First-principles data

When PtFr2F6 [Fm-3m, #225] is calculated with r²SCAN, the enthalpy of formation is -2.4 eV per atom.

When BaLi2SiSe4 [I-42m, #121] is calculated with rSCAN (remark: doubtful: it includes the strain energy of another functional's geometry), the enthalpy of formation is -1.4 eV per atom.

We ran r2SCAN+rVV10 on In4Sn4Bi3Sb [P-43m] (remark: doubtful: it includes the strain energy of another functional's geometry) and found that its enthalpy of formation is 0.2 eV per atom.

When Ti3TaC4 [Pm-3m, #221] is calculated with GGA-PBEsol, the enthalpy of formation is -0.9 eV per atom.

We ran optPBE-vdW on ZnCu2GeSTe3 [Amm2, #38] (remark: doubtful: it includes the strain energy of another functional's geometry) and found that its enthalpy of formation is -0.2 eV per atom.

When Ag2S3 [Fdd2, #43] is calculated with MACE-MPA-0 (machine-learned potential), the enthalpy of formation is 0.0 eV per atom.

When YLaNa2Se4 [P2/m, #10] is calculated with SevenNet-0 (machine-learned potential), the enthalpy of formation is -1.7 eV per atom.

When YIrF6 [R-3, #148] is calculated with SevenNet-0 (machine-learned potential), the enthalpy of formation is -2.6 eV per atom.

We ran r2SCAN+rVV10 on Sn2Pb2Se3Te [Amm2, #38] and found that its enthalpy of formation is -0.5 eV per atom.

When Hf5Te4 [I4/m, #87] is calculated with GGA-PBEsol, the enthalpy of formation is -0.7 eV per atom.

When FeNaRb2Br6 [Fm-3m, #225] is calculated with HSE (remark: not the ground state), the enthalpy of formation is -1.5 eV per atom.

When Bi2TiHf3As2 [P-3m1, #164] (P-3m1 order with 0% unlike pairs) is calculated with r²SCAN, the enthalpy of formation is -0.7 eV per atom.

We ran r2SCAN-L on LuLaP2 [P4/mmm, #123] and found that its enthalpy of formation is -1.7 eV per atom.

When CBrN [R3m] is calculated with DFT-LDA, the enthalpy of formation is 0.4 eV per atom. When CBrN (Pmmn) is measured, the formation enthalpy is 33.58 kcal/mol (298 K).

When WTa3As4 [Cc, #9] is calculated with GGA-PBEsol, the enthalpy of formation is -0.4 eV per atom.

We ran PET-OMat-S (machine-learned potential) on Cu2Na4PSb [Amm2, #38] and found that its enthalpy of formation is -0.3 eV per atom.